First-principles data

amorphous In-Ga-Zn-O (In:Ga:Zn = 1:2:1), Zn atom (bonded to 5 O at 2.01 to 2.30 Å), sample 1, generated by quenching, no defect introduced | r²SCAN (remark: such values missed their lab check; a learned potential made the glass; the sign means little, as η is near 1) | ⁶⁷Zn quadrupolar coupling constant C_Q -19.2 MHz | quadrupolar asymmetry 0.98
non-crystalline In-Zn oxide of metal composition In:Zn = 1:2, Zn atom (bonded to 4 O; 3.60 Å from the defect) at an O vacancy holding two H (charge 0; as two H on metals; the missing O was bonded to 4 In; nearest metals In at 2.3 Å, In at 2.6 Å, In at 2.6 Å, In at 2.8 Å and Zn at 3.0 Å) | HSE06 on r2SCAN geometries (remark: such values missed their lab check; a learned potential made the glass) | ⁶⁷Zn quadrupolar coupling constant C_Q 33.8 MHz
amorphous InGaZnO4 of low density (4.75 g/cm³), Zn atom (bonded to 4 O at 1.90 to 2.13 Å), defect-free, quenched sample 5 | HSE06 on r2SCAN geometries (remark: such values missed their lab check; a learned potential made the glass) | ⁶⁷Zn quadrupolar coupling constant C_Q 23.1 MHz
amorphous In-Ga-Zn-O (In:Ga:Zn = 1:3:6), Zn atom (bonded to 3 O and 1 H; to 4 O without the defect; 1.69 Å from the defect) at interstitial H (charge -1; as H on metal; nearest metals Zn at 1.6 Å, Zn at 1.7 Å, Ga at 2.3 Å, Zn at 2.9 Å and Zn at 3.0 Å) | LAK on r2SCAN geometries (remark: such values missed their lab check; a learned potential made the glass; usually not the lowest form at this charge; the sign means little, as η is near 1) | ⁶⁷Zn quadrupolar coupling constant C_Q 18.8 MHz
amorphous In-Ga-Zn-O (In:Ga:Zn = 2:1:2), Zn atom (bonded to 4 O at 1.92 to 2.06 Å), sample 4, generated by quenching, no defect introduced | r²SCAN (remark: such values missed their lab check; a learned potential made the glass; the sign means little, as η is near 1) | ⁶⁷Zn quadrupolar coupling constant C_Q 11.9 MHz | quadrupolar asymmetry 0.99
non-crystalline In-Zn oxide of metal composition In:Zn = 1:5, Zn atom (bonded to 5 O; to 4 O without the defect; 2.46 Å from the defect) at an O vacancy holding two H (charge +2; as one H on metal and a hydroxyl; the missing O was bonded to 1 In and 3 Zn; nearest metals Zn at 1.9 Å, Zn at 2.2 Å, In at 2.3 Å, Zn at 2.8 Å and Zn at 3.1 Å) | LAK on r2SCAN geometries (remark: such values missed their lab check; a learned potential made the glass) | ⁶⁷Zn quadrupolar coupling constant C_Q 16.4 MHz
non-crystalline In-Zn oxide of metal composition In:Zn = 1:3, Zn atom (bonded to 4 O; 3.88 Å from the defect) at an O vacancy (charge +2; the missing O was bonded to 3 In and 1 Zn; nearest metals In at 2.0 Å, In at 2.2 Å, In at 2.6 Å, Zn at 2.8 Å and Zn at 2.9 Å) | HSE06 on r2SCAN geometries (remark: such values missed their lab check; a learned potential made the glass; includes a lasting rearrangement of the glass; the sign means little, as η is near 1) | ⁶⁷Zn quadrupolar coupling constant C_Q 11.1 MHz
amorphous In-Ga-Zn-O (In:Ga:Zn = 2:2:1), Zn atom (bonded to 4 O; 2.58 Å from the defect) at interstitial H (charge +1; as a hydroxyl; nearest metals Ga at 2.4 Å, Zn at 2.6 Å, In at 2.7 Å, Ga at 2.8 Å and In at 2.9 Å) | LAK on r2SCAN geometries (remark: such values missed their lab check; a learned potential made the glass) | ⁶⁷Zn quadrupolar coupling constant C_Q -35.5 MHz
amorphous In-Ga-Zn-O (In:Ga:Zn = 3:1:2), Zn atom (bonded to 3 O; to 4 O without the defect; 1.70 Å from the defect) at an O vacancy (charge 0; the missing O was bonded to 2 In and 2 Zn; nearest metals Zn at 1.7 Å, In at 2.0 Å, Zn at 2.3 Å, In at 2.5 Å and In at 3.2 Å) | LAK on r2SCAN geometries (remark: such values missed their lab check; a learned potential made the glass; it may ionize in a larger cell) | ⁶⁷Zn quadrupolar coupling constant C_Q 20.6 MHz
non-crystalline Ga-Zn oxide of metal composition Ga:Zn = 1:5, Zn atom (bonded to 4 O; 3.53 Å from the defect) at an O vacancy holding one H (charge +1; as H on metal; the missing O was bonded to 4 Zn; nearest metals Zn at 1.8 Å, Zn at 1.9 Å, Zn at 1.9 Å, Zn at 2.7 Å and Ga at 3.8 Å) | LAK on r2SCAN geometries (remark: such values missed their lab check; a learned potential made the glass) | ⁶⁷Zn quadrupolar coupling constant C_Q -16.2 MHz
amorphous In-Ga-Zn-O (In:Ga:Zn = 4:2:3), Zn atom (bonded to 5 O; 2.59 Å from the defect) at an O vacancy holding one H (charge -1; as H on metal; the missing O was bonded to 3 In and 1 Zn; nearest metals In at 1.9 Å, In at 2.2 Å, In at 2.2 Å, In at 2.4 Å and Zn at 2.9 Å) | LAK on r2SCAN geometries (remark: such values missed their lab check; a learned potential made the glass; it may ionize in a larger cell; metals trap two of the electrons, and in HSE06 such forms are almost never as stable as charge +1) | ⁶⁷Zn quadrupolar coupling constant C_Q 14.4 MHz
amorphous In-Ga-Zn-O (In:Ga:Zn = 2:3:1), Zn atom (bonded to 5 O; 3.53 Å from the defect) at an O vacancy (charge 0; the missing O was bonded to 1 In and 3 Ga; nearest metals In at 1.8 Å, Ga at 2.0 Å, Ga at 2.3 Å, Ga at 2.3 Å and Zn at 3.5 Å) | r²SCAN (remark: such values missed their lab check; a learned potential made the glass; the sign means little, as η is near 1) | ⁶⁷Zn quadrupolar coupling constant C_Q 19.9 MHz | quadrupolar asymmetry 0.98
amorphous In-Ga-Zn-O (In:Ga:Zn = 1:1:2), Zn atom (bonded to 5 O; to 4 O without the defect; 2.92 Å from the defect) at interstitial H (charge +1; as a hydroxyl; nearest metals Zn at 2.5 Å, Zn at 2.6 Å, Zn at 2.6 Å, Zn at 2.9 Å and Zn at 3.0 Å) | LAK on r2SCAN geometries (remark: such values missed their lab check; a learned potential made the glass; includes a lasting rearrangement of the glass) | ⁶⁷Zn quadrupolar coupling constant C_Q -19.4 MHz
amorphous In-Ga-Zn-O (In:Ga:Zn = 1:1:4), Zn atom (bonded to 4 O at 1.95 to 2.04 Å), sample 4, generated by quenching, no defect introduced | r2SCAN with semicore states (remark: such values missed their lab check; a learned potential made the glass) | ⁶⁷Zn quadrupolar coupling constant C_Q 21.0 MHz
non-crystalline In-Zn oxide of metal composition In:Zn = 1:1, Zn atom (bonded to 4 O; 3.22 Å from the defect) at interstitial H (charge -1; as H on metal; nearest metals Zn at 1.7 Å, In at 1.9 Å, Zn at 2.5 Å, Zn at 3.2 Å and In at 3.3 Å) | HSE06 on r2SCAN geometries (remark: such values missed their lab check; a learned potential made the glass; usually not the lowest form at this charge) | ⁶⁷Zn quadrupolar coupling constant C_Q 32.0 MHz
non-crystalline Ga-Zn oxide of metal composition Ga:Zn = 1:2, Zn atom (with a share of the trapped electrons; neighbours O at 2.08, 2.10, 2.14 and 2.20 Å; nearest metal Zn at 2.52 Å; 4.44 Å from the defect) at interstitial H (charge -1; as a hydroxyl; nearest metals Ga at 2.4 Å, Zn at 2.5 Å, Zn at 2.5 Å, Zn at 2.6 Å and Zn at 3.0 Å) | LAK on r2SCAN geometries (remark: such values missed their lab check; a learned potential made the glass; it may ionize in a larger cell; metals trap two of the electrons, and in HSE06 such forms are almost never as stable as charge +1) | ⁶⁷Zn quadrupolar coupling constant C_Q 17.7 MHz | quadrupolar asymmetry 0.49